Calculated properties

pre-reaction complex of the gas-phase oxidative addition IrH(PF3)3 + NH3 → IrH2(NH2)(PF3)3, S = 0 | PBE0-D3(BJ)//ωB97X-D3(BJ) (remark: not checked against measurements; strong spin-orbit coupling is left out) | relative enthalpy ΔH at 298 K (isolated reactants taken as zero) -105.5 kJ/mol
reactant complex of the gas-phase abstraction Co(tmeda)Cl2 + OH → Co(CH3N(CH3)CH2CHN(CH3)CH3)Cl2 + H2O, triplet; tmeda: tetramethylethylenediamine | PBE0-D3(BJ)//ωB97X-D3(BJ) (remark: not checked against measurements; spin-contaminated) | relative enthalpy ΔH at 298 K (isolated reactants taken as zero) -120.3 kJ/mol